First-principles data

o-HfO$_{2}$ (space group Pca2$_{1}$), titanium–vacancy pair moving on the hafnium sublattice, path: the lowest for long-range travel along one line, charge -4 by r²SCAN (remark: a rival form or path lies close; not checked against measurements) -> E$_{m}$(ΔV/V$_{0}$ = -1.5%, hydrostatic strain) 2.347 eV, E$_{m}$(ΔV/V$_{0}$ = +1.5%, hydrostatic strain) 2.507 eV, migration barrier E$_{m}$ (ε$_{biaxial}$ = -2%, (001) plane) 2.151 eV, migration barrier E$_{m}$, uniaxially stressed along [100] to -1% strain 2.429 eV, migration barrier E$_{m}$, uniaxially stressed along [100] to +1% strain 2.457 eV
N-substituted o-HfO$_{2}$ (Pca2₁, polar) with N on 6.25% of anion sites and compensating vacancies on 3.12% of O sites, uniform P → −P switching, O through the cation planes via Pbcm, unstressed Hf$_{32}$O$_{58}$N$_{4}$ cell by HSE06 on r²SCAN+rVV10 geometries (remark: not checked against measurements) -> energy barrier for polarization reversal 219.3 meV per formula unit
gas-phase reaction e + GeFCl$_{3}$ → GeFCl$_{2}$ + Cl⁺ + 2e by CCSD(T)//ωB97X-D3(BJ) (remark: not checked against measurements) -> E$_{th}$ (thermochemical, 0 K) 16.83 eV
amorphous Si4O5N2, reaction Si-N + NH3 → Si-NH2 + H-N of one molecule with one Si-N bond, at one 1.71 Å bond picked as typical, with the attacked Si bonded to 4 N, and the leaving N to 3 Si at angles of 113° and 129° to the bond by r²SCAN on r²SCAN+rVV10 geometries (remark: the same calculation in r2SCAN+rVV10 missed its lab check on reaction energies; a learned potential made the glass; other bonds change too; the attacked bond doesn't fully break) -> energy of reaction from the separated gas molecule and glass, negative when energetically favored 2.33 eV
cleavage of adsorbed N2H4 into 2 surface-bound NH2 fragments on the (111) surface of rhodium already carrying 1.3 acetylacetonate groups per square nanometer, 1.57 nm² cell, acac: acetylacetonate by optB88-vdW//rev-vdW-DF2 (remark: the same calculation in rev-vdW-DF2 missed its lab check on clean surfaces' barriers; any barrier to entering the layer is left out) -> energy of the activated complex relative to the reactant in the gas phase -1.34 eV
wurtzite AlN with Ca on 25% of the cation sites and Ti on 25% of the cation sites, stress-free, one quasi-random Al24Ca12Ti12N48 cell by r²SCAN (remark: not checked against measurements) -> unit-cell edge length a 3.338 angstrom, c-axis lattice parameter 5.133 angstrom
hexagonal Ru (space group P6$_{3}$/mmc), self-supporting film (orientation (0001), thickness 0.64 nm), 3 atomic layers thick, top surface covered by an ordered fluorine overlayer at 7.9 atoms nm⁻² by RPBE on rescaled r²SCAN geometries (remark: not checked against measurements) -> energy of adsorption per fluorine atom from 1/2 F$_{2}$, negative when bound, neglecting zero-point vibrations -2.65 eV
MoF$_{6}$ on beta-Si$_{3}$N$_{4}$ (0001) having 6.0 NH$_{2}$/nm² plus 6.0 NH/nm², coverage 0.67 × 10¹⁴ cm⁻², molecular state by r²SCAN+rVV10 (remark: the gap nearly closes, so it's sensitive to the cell and method; at best metastable, as a reacted form is lower in r2SCAN+rVV10) -> shortest Mo-N bond length between adsorbate and surface 2.23 angstrom, shortest hydrogen bond donated by surface N-H groups, H···F distance 2.15 angstrom, maximum adsorption-induced Mo–F bond length change 0.054 angstrom